Compound, Space group, System, Functional, Result, lab value
CdZnTeS, "R3m, No. 160", -, r²SCAN+rVV10, atomic volume 27 Å³/atom, -
Mn2SiO4 olivine, -, -, hybrid DFT (HSE06), formation enthalpy -2.4 eV/atom, formation enthalpy -1730.5 kJ/mol (298 K)
NaPrTe2, R-3m, (0001) surface, r²SCAN+rVV10, γ_surf 0.4 J m⁻², -
Sr2La2O5, "Cmce, No. 64", (110)-oriented surface, DFT (r2SCAN), VBM depth below vacuum 4.4 eV, -
CoNi4Be, "P4/mmm, No. 123", -, "r²SCAN+DMFT at 600 K with a fixed double counting, paramagnetic", calculated paramagnetic-phase band gap from dynamical mean-field theory 0.0 eV; largest unscreened (instantaneous) local moment along one axis within DMFT 1.61 μ_B; largest long-lived local moment along one axis in paramagnetic DMFT 0.91 μ_B, -
Mn3Pt, "P63/mmc, No. 194", (20-21)-oriented surface, DFT (r2SCAN), γ_surf 1.8 J m⁻², -
Ni3Rh13, "Amm2, No. 38", -, DFT (r2SCAN), total magnetic moment per atom 0.0 μB per atom, -
Zn2VO4, Imma, -, r²SCAN+U, site magnetic moment (max.) 0.80 μ_B; spontaneous magnetization 0.00 T; E(lowest non-FM order) − E(FM) -7 meV per magnetic atom, -